DFT results

According to r2SCAN, wz-AlN:Mg,Ta with 25% Mg and 12.5% Ta as percentages of all cation sites ((0001) growth plane, +1% biaxial strain, disorder represented by a single quasi-random Al30Mg12Ta6N48 supercell) (remark: not checked against measurements) has a longitudinal sound velocity v_33^D of 7.72 km/s.